First-principles data

Compound; Space group; System; Theory; Remark; Result
Al₇InN₈; Cm, #8; Au at the Al position (Au_Al), an ordered alloy, on the 4b site with 4 N neighbours at a mean 1.90 Å; DD-RSH-CAM; a lower state may be missing; "zero-phonon line for electron capture in charge state 0 3.07 eV; structural relaxation energy after a defect of charge 0 captures an electron 0.51 eV; average vibrational quantum for electron capture by a centre of charge 0 71 meV; Huang–Rhys factor S (lower bound, electron capture, q = 0) 7.1; classical CC-diagram barrier to nonradiative electron trapping by a defect of charge 0 3.23 eV; photoluminescence peak energy for radiative recombination of a conduction-band electron with the defect in charge state 0 2.56 eV"
amorphous Al₂O₃ with 7.2×10¹⁴ OH/cm²; -; "reaction [C3H7O]* + Mo(CO)6 → [C3H7O]Mo(CO)5* + CO at a full inhibitor layer of isopropanol (bound by iPrOH + OH* → C3H7O* + H2O; 3.6 per nm²), 1.11 nm² cell"; r2SCAN+rVV10; "not checked against measurements; one patch of a glass that a learned potential made; the slab has a lower form"; "transition-state energy relative to the separated reactants 1.15 eV; ΔE‡ (from the adsorbed state) 1.65 eV; E(adsorbed products) − E(separated reactants) 0.95 eV; reaction energy including product desorption, relative to the separated reactants 0.96 eV"
defect-pyrochlore PbTiO3; -; stress-free; r2SCAN+rVV10; "not checked against measurements; functionals give different forms of the perovskite cell; the defect-pyrochlore cell's phonons weren't tested"; E − E_perovskite 521.7 meV per formula unit
isolated neutral Y–Au atom pair; -; lowest electronic state found, spin-unrestricted; scalar-relativistic r2SCAN; -; "twice the total spin projection (2S_z) at 0.35 Å 2; twice the total spin projection (2S_z) at 0.4 Å 2; twice the total spin projection (2S_z) at 0.45 Å 4; twice the total spin projection (2S_z) at 0.5 Å 4; twice the total spin projection (2S_z) at 0.6 Å 4; twice the total spin projection (2S_z) at 0.7 Å 2"
reaction MgBr(g) + e⁻ → Mg⁺(g) + Br⁻(g) + e⁻; -; -; r2SCAN-D4//ωB97X-D3(BJ); not checked against measurements; 0 K thermochemical threshold energy 7.01 eV
4H-silicon carbide; P6₃mc, #186; Be at the C position (Be_C), in its lowest form at each charge; hybrid DFT (HSE06); not checked against measurements; "algebraically smallest eigenvalue of P_ij, the elastic dipole tensor, in the -1 charge state with E_F at the valence-band edge (positive if the crystal expands) 5.4 eV; intermediate principal double-force moment of the defect (elastic dipole, positive = expansive), charge -1, Fermi level at the top of the valence band 16.0 eV; P_1 in the -1 charge state for E_F = E_v (elastic dipole principal values ordered P_1 ≥ P_2 ≥ P_3, positive for dilatation of the crystal) 21.0 eV"
LuSi (lutetium monosilicide); Cmcm, #63; axes c < a < b; r2SCAN + Boltzmann transport with electron-phonon scattering; "this method missed its lab check on Hall coefficients for a constant mean free path; so anisotropic that a polycrystal's value can lie far from the mean"; "ordinary R_H at 295 K (H ∥ a, low-field limit, negative if electron-like) 0.738 ×10⁻¹⁰ m³/C; ordinary low-field Hall coefficient R_H for B ∥ b at 295 K (negative for electrons) 2.69 ×10⁻¹⁰ m³/C; R_H (ordinary, B → 0, B ∥ c, T = 295 K, negative if electron-like) 7.37 ×10⁻¹⁰ m³/C; 295 K ordinary Hall coeff. (low field, avg. over directions, − for electrons, + for holes) 3.60 ×10⁻¹⁰ m³/C; lattice-scattering-limited Hall mobility at 295 K based on averages over directions 19 cm²/(V s)"
Si(001)-(2×1) with SB steps lacking rebonded edge atoms and H passivation away from the reaction site; -; "reaction AsH2* + H* → AsH* + H2(g) (elimination from an adsorbed fragment; the group's H leaves with the other site's H, and its As atom bonds to that site) at two neighbouring atoms of a step's edge (Si-AsH2 and Si-H), 4.73 nm² cell"; RPBE//r2SCAN+rVV10; not checked against measurements; "reaction energy to the separated products 0.68 eV; ΔE(ads. products), pre-desorption reaction energy 0.71 eV; energy needed to release the adsorbed product into the gas phase -0.03 eV"
hydrogenated amorphous silicon carbon nitride (SiCN:H) with 39 at.% H (model composition Si₃₆N₂₂C₂₈H₅₄); -; reaction Si-H + CH3OH → Si-OCH3 + H2 of one molecule with one Si-H bond, at one 1.5 Å bond picked as typical, with the attacked Si bonded to 1 H, 1 N and 2 C, and the leaving H to 1 Si, with the molecule beside it, before it reacts; r2SCAN+rVV10; the glass is a bond-switching model; "partial charge of the attacked silicon from Bader analysis 2.77 e; Bader charge of the leaving hydrogen -0.68 e; AIM charge on the oxygen atom from the reactant molecule -1.17 e; q_Bader(transferred H) 0.59 e"
Cl-doped In₂O₃ (Ia-3, 4.17% of O sites substituted, 1.9×10²¹ cm⁻³); -; periodic array of neutral dopants, at the undoped r2SCAN lattice, no spin-orbit coupling; TASK on r2SCAN geometries; the same calculation in HSE06 missed its lab check; "calculated band-gap change ΔE_g for jellium electron doping of the pure host to the same carrier concentration -0.098 eV; absorption-edge blueshift for the pristine host with as many added electrons and a uniform compensating background 1.543 eV; m*_opt (undoped host + jellium, same electron concentration) 0.458 m_e; unscreened plasma energy ħω_p of the undoped host at the same electron density in jellium 2.40 eV"
gas-phase dissociation GeCl3(dmp) → GeCl2(dmp) + Cl; -; dmp: 3-dimethylaminopropyl; r2SCAN-D4//ωB97X-D3(BJ); not checked against measurements; 0 K bond dissociation energy 3.63 eV
amorphous In-Ga-Zn oxide (In:Ga:Zn = 10:1:1); -; "O atom (bonded to 2 In and 1 Ga; 3.13 Å from the defect) at an O vacancy holding two H (charge +2; as one H on metal and a hydroxyl; the missing O was bonded to 3 In; nearest metals In at 1.8 Å, In at 2.3 Å, In at 2.3 Å, In at 3.2 Å and In at 3.6 Å)"; HSE06 on r2SCAN geometries; "such values missed their lab check; a learned potential made the glass"; ¹⁷O quadrupolar coupling constant C_Q 4.91 MHz
wurtzite-type AlN; -; (0001) film at +2% biaxial strain; r2SCAN+rVV10; -; "effective coordination number of aluminum 4.0; mean interatomic distance from Al to its bonded neighbors 1.908 Å; effective coordination number of nitrogen 4.0; mean interatomic distance from N to its bonded neighbors 1.908 Å"
short-circuited Mo(110)/Hf₀.₅Zr₀.₅O₂(001)/Mo(110) capacitor with a polar Pca2_1 film; -; 8 cation planes thick, ordered alloy, bcc Mo strained to fit the film, abrupt single-domain model, polarization counted from cubic fluorite, with 1/6 O removed for each outermost cation at its top interface, polarized away from the top interface, planes counted from the interface that the polarization points away from; r2SCAN+rVV10; not checked against measurements; "Fermi-level density of states of cation layer 1 0.11 per eV per cation; Fermi-level density of states of cation layer 2 0.0067 per eV per cation; Fermi-level density of states of cation layer 3 0.00036 per eV per cation; Fermi-level density of states of cation layer 4 3e-05 per eV per cation; Fermi-level density of states of cation layer 5 4.7e-05 per eV per cation; Fermi-level density of states of cation layer 6 0.00063 per eV per cation"
gaseous Ba(OH); -; name: hydroxobarium; ωB97M-V without VV10//ωB97X-D3(BJ); not checked against measurements; orientationally averaged static electronic polarizability 39.9 Å^3
aqueous Ge(SiH₃)(OH)₂-SiH₃ + HF₂⁻ reaction (Ge–Si cleavage, SiGe cluster model); -; 1 further explicit water, etchant at 1 mol/L, associative path; r2SCAN-D4/SMD//B3LYP-D4; "this method missed its lab check; rough, as its top isn't a saddle; with so few waters the separated reactants lie too high, so the etchant seems too reactive; ωB97M-V's barriers for Ge and SiGe are far above those from measured etch rates"; "Gibbs free energy barrier at 25 °C (largest rise from the reactants or any preceding minimum) 127.1 kJ mol⁻¹; decadic logarithm of the Eyring–Polanyi rate per bond in s⁻¹ at 25 °C with etchant at 1 mol dm⁻³ -9.5"